Simulation summary

[DFT-LDA] Mg3AuAg2 (P4/mmm) (remark: doubtful: it includes the strain energy of another functional's geometry): formation energy = -0.40 eV/atom